{"compound": "HfTiV2O8", "space_group": "C222, orthorhombic", "method": "CHGNet 0.3.0 (machine-learned potential)", "minimum optical phonon frequency ω_min at the Γ point (imaginary modes negative) [1/cm]": -406.8}
{"compound": "Li5AgO2S", "space_group": "P4/mmm, tetragonal", "method": "r²SCAN", "electron band mass [mₑ]": 0.81}
{"compound": "TaW5N6", "space_group": "P3m1", "system": "on the lattice of TaNb5N6", "method": "GGA-PBEsol", "density of electronic states g(E) within roughly 0.4 eV on either side of the Fermi level [states/eV per atom]": 0.737}
{"compound": "sodium lutetium sulfide (NaLuS2)", "space_group": "R-3m, rhombohedral", "system": "using the NaSmS2 cell parameters", "method": "GGA-PBE", "calculated smallest valence-to-conduction band gap at the same k-point [eV]": 3.191}
{"compound": "PbCdBr4", "system": "atomically thin sheet, isotropic in-plane strain of -0.5%", "method": "GGA-PBEsol", "EA [eV]": 3.72}
{"compound": "ordered GeSe0.75Te0.25", "space_group": "Pm, monoclinic", "system": "ε_biax = -3.6% in the (001) plane", "method": "r²SCAN+rVV10", "V/N [Å^3/atom]": 23.6}
{"compound": "HgZn7SeTe7", "space_group": "Pm, monoclinic", "system": "under uniaxial strain of -2% in the [001] direction", "method": "GGA-PBE", "electron band mass [mₑ]": 0.08}
{"compound": "Sr2ZrTiO6", "space_group": "I4/m", "system": "+3% biaxial strain in the (110) plane, other dimensions held", "method": "GGA-PBE", "remark": "doubtful", "mh* (harmonic average over directions) [mₑ]": 1.933}
{"compound": "Cs3TaO8", "space_group": "I-42m, tetragonal", "method": "GGA-PBEsol", "length of lattice vector a [Å]": 7.378, "unit-cell parameter c [Å]": 8.199, "crystal density [g/cm³]": 5.266, "nearest-neighbor distance averaged over all atoms [Å]": 1.902, "experiment": "a = 7.38, c = 8.36 Å (K3CrO8 type)"}
{"compound": "RuFe", "space_group": "Cmmm, orthorhombic", "method": "DFT-LDA", "V/N [Å^3/atom]": 12.2}
{"compound": "TiMoS2Te2", "space_group": "P-6m2, hexagonal", "method": "rev-vdW-DF2", "V/N [Å^3/atom]": 21.5}
{"compound": "wurtzite GaP", "space_group": "P63mc", "system": "+1% biaxial strain in the (0001) plane", "method": "PBE+D2", "strain energy Es [meV atom⁻¹]": 2.520, "mean in-plane stress σ∥ (positive = tensile) [GPa]": 1.991}
{"compound": "rutile germanium dioxide", "space_group": "P4_2/mnm, tetragonal", "system": "ε_biax = +2% in the (001) plane", "method": "HSE06@PBE", "calculated Eg [eV]": 3.12, "experiment": "unstrained GeO2 (rutile, P42/mnm): band gap = 4.68 eV"}
{"compound": "ordered Mg0.25Cd0.75Te", "space_group": "P3m1, trigonal", "system": "under uniaxial strain of +3% in the [11-20] direction", "method": "PBE+D3", "strain energy Es [meV atom⁻¹]": 3.020, "uniaxial normal stress (compression negative) [GPa]": 0.789}
{"compound": "B2 IrAl", "space_group": "Pm-3m", "method": "r²SCAN", "remark": "doubtful", "density of electronic states g(E) within roughly 0.2 eV on either side of the Fermi level [states/eV per atom]": 0.207}
{"compound": "Cu3MnF6", "space_group": "R-3, rhombohedral", "method": "PBE+U", "V/N [Å^3/atom]": 13.1}